{"compound": "cubic Ca2MgIn", "space_group": "Fm-3m, cubic", "method": "r2SCAN", "shortest Ca–In bond length [Å]": 3.35, "shortest Ca–Mg bond length [Å]": 3.35}
{"compound": "TiFeCo2Ir2Al2", "space_group": "P-4m2", "method": "r2SCAN", "shortest Co–Al bond length [Å]": 2.53, "shortest Fe–Co bond length [Å]": 2.53, "shortest Fe–Ir bond length [Å]": 2.57, "shortest Ir–Al bond length [Å]": 2.57, "shortest Ti–Ir bond length [Å]": 2.57}